DFT results

crystal, system, functional, remark, "ΔEB(O 1s, initial state) with respect to the pristine-film O average [eV]", initial-state O 1s core-level shift (CLS) from the same atom's binding energy in the pristine structure [eV]
InGaZnO4 in the amorphous state, "O atom (bonded to 3 In and 1 Zn; 3.48 Å from the defect) at an O vacancy holding one H (charge -1; as H on metal; the missing O was bonded to 3 In and 1 Ga; nearest metals In at 1.6 Å, In at 1.8 Å, In at 2.2 Å, Zn at 3.5 Å and Ga at 3.6 Å)", r2SCAN, "not checked against measurements; a learned potential made the glass; metals trap two of the electrons, and in HSE06 such forms are almost never as stable as charge +1; without the cell's charged background, about 0.2 eV higher per unit of positive charge; with the core hole its sign may differ", 0.17, -0.11